Simulation summary

- AgSn₂ [Fm3̄m], (111) plane strained biaxially by -1.6%: PET-OMAD-S (machine-learned potential) strain energy -0.111 meV/atom, mean in-plane stress (negative in compression) -0.172 GPa
- Fr2LuAgBr6 [Fm-3m], +1.5% uniaxial strain along [110], other dimensions held: DFT-r2SCAN strain energy 0.920 meV/atom, uniaxial stress (tension positive) 0.536 GPa
- BiSeO [I4/mmm], +2% [001] uniaxial strain: PET-OMat-S (machine-learned potential) strain energy 2.340 meV/atom, uniaxial stress (tension positive) 1.760 GPa
- barium hexafluorostannate (BaSnF₆) [Fm3̄m], (001) plane strained biaxially by -0.8%: PET-MAD-S 1.6 (machine-learned potential) strain energy 1.026 meV/atom, mean in-plane stress (negative in compression) -0.891 GPa
- hafnium diselenide (HfSe₂) [R3̄m], (0001) plane strained biaxially by +1.5%: r2SCAN+D3(BJ) strain energy 4.940 meV/atom, mean in-plane stress (negative in compression) 2.064 GPa
- Li₂AlIrO₄ [P2/m], (100) plane strained biaxially by +2%: DFT-PBEsol strain energy 8.509 meV/atom, mean in-plane stress (negative in compression) 7.492 GPa
- niobium arsenide (NbAs) [I4₁md], (100) plane strained biaxially by +1.2%: HISS+SOC strain energy 5.102 meV/atom, mean in-plane stress (negative in compression) 3.778 GPa
- RuIn₃ [P4₂/mnm], +1.6% [110] uniaxial strain: rMS-RPBEl strain energy 2.017 meV/atom, uniaxial stress (tension positive) 1.992 GPa
- cubic copper nitride, +2.25% (001) biaxial strain, out-of-plane dimension fixed: DFT-PBEsol strain energy 13.24 meV/atom, mean in-plane stress (negative in compression) 6.652 GPa
- In₆As₅N [P31m], +1% (101̄0) biaxial strain, out-of-plane dimension fixed: GFN1-xTB (tight binding) strain energy 1.957 meV/atom, mean in-plane stress (negative in compression) 1.196 GPa
- ordered Sn₀.₂₅Ge₀.₇₅Se₀.₂₅Te₀.₇₅ [Pm], -1.5% (001) biaxial strain, out-of-plane dimension fixed: DFT (LDA) strain energy 2.998 meV/atom, mean in-plane stress (negative in compression) -1.228 GPa
- Sr₂Ag₂AsPO₈ [Amm2], -2% [010] uniaxial strain: PET-MAD-S 1.6 (machine-learned potential) strain energy 1.731 meV/atom, uniaxial stress (tension positive) -1.832 GPa
- Ba2Zn2AsSbF2 [P4mm], -0.5% uniaxial strain along [100]: DFT-PBEsol strain energy 0.030 meV/atom, uniaxial stress (tension positive) -0.230 GPa
- ordered In₀.₅Al₀.₅N [R3m], (101̄0) plane strained biaxially by +1.5%: DFT-PBEsol strain energy 5.254 meV/atom, mean in-plane stress (negative in compression) 4.518 GPa
- ordered CsCuTe₀.₇₅Se₀.₂₅ [Cm], -3% [100] uniaxial strain: PBEsol+D3 strain energy 2.190 meV/atom, uniaxial stress (tension positive) -0.596 GPa
- gray selenium, (101̄0) plane strained biaxially by -1%: r2SCAN+D4 strain energy 0.801 meV/atom, mean in-plane stress (negative in compression) -0.450 GPa
- ordered NaMg₀.₅Hg₀.₅F₃ [R3], +1% [11̄00] uniaxial strain: DFT-PBEsol strain energy 0.236 meV/atom, uniaxial stress (tension positive) 0.566 GPa
- 4H-zinc sulfide, [11̄00]–[112̄0] shear strain: +6.75%: Stillinger-Weber (force field) strain energy 7.447 meV/atom, τ 2.053 GPa
- rocksalt yttrium nitride [Fm3̄m], under uniaxial strain of +3% in the [001] direction, other dimensions fixed: optB88-vdW strain energy 11.86 meV/atom, uniaxial stress (tension positive) 8.330 GPa
- La3AuS6 [P-1], -3.6% biaxial strain in the (001) plane, other dimensions held: r2SCAN+SOC strain energy 36.42 meV/atom, mean in-plane stress (negative in compression) -6.770 GPa
- ordered Cd₀.₇₅Zn₀.₂₅Te [Amm2], -1.5% [100] uniaxial strain: PET-OMat-S+D3(BJ) (machine-learned potential) strain energy 0.855 meV/atom, uniaxial stress (tension positive) -0.575 GPa
- FrNa₂AsS₄ [I4̄2m], (100) plane strained biaxially by +2.25%: PET-MAD-S 1.6 (machine-learned potential) strain energy 2.951 meV/atom, mean in-plane stress (negative in compression) 0.713 GPa
- Mg₂BeHgZn₂Te₆ [C2], [100]–[010] shear strain: +2.25%: DFT-PBEsol strain energy 1.041 meV/atom, τ 0.503 GPa
- zincblende cadmium sulfide, [110]–[001] shear strain: +1.5%: DFT-PBEsol strain energy 0.456 meV/atom, τ 0.392 GPa
- super-Cmcm indium antimonide, under uniaxial strain of +2.4% in the [001] direction, other dimensions fixed: r2SCAN-L (remark: doubtful) strain energy 1.416 meV/atom
- H2CdO2 [Cm], +3% biaxial strain in the (001) plane, other dimensions held: DFT-PBEsol strain energy 7.264 meV/atom, mean in-plane stress (negative in compression) 3.597 GPa
- ordered Ba₀.₅Ca₀.₅AgAs [P3̄m1], +2% (112̄0) biaxial strain, out-of-plane dimension fixed: LDA+SOC strain energy 7.833 meV/atom, mean in-plane stress (negative in compression) 2.597 GPa
- InAl3P4 [P3m1], +4.5% shear strain between [0001] and [1-100]: DFT-PBEsol strain energy 4.447 meV/atom, τ 1.463 GPa
- FeSeS [Pmn2₁], [010]–[001] shear strain: +1.5%: revTPSS strain energy 1.389 meV/atom, τ 2.008 GPa
- Ga₂Se₂Te [I4₁md], (100) plane strained biaxially by +3%: DFT-r2SCAN strain energy 9.297 meV/atom, mean in-plane stress (negative in compression) 1.635 GPa
- MnAg2AuS4 [I-42m], +0.5% biaxial strain in the (001) plane: MACE-MPA-0 (machine-learned potential) (remark: doubtful: it relaxed to a cell whose proportions differ from the given one's by over 8%) strain energy 0.134 meV/atom, mean in-plane stress (negative in compression) 0.191 GPa
- Cd3Zn2S4Se [R3m], -1.5% uniaxial strain along [11-20]: AM05 strain energy 1.127 meV/atom, uniaxial stress (tension positive) -0.914 GPa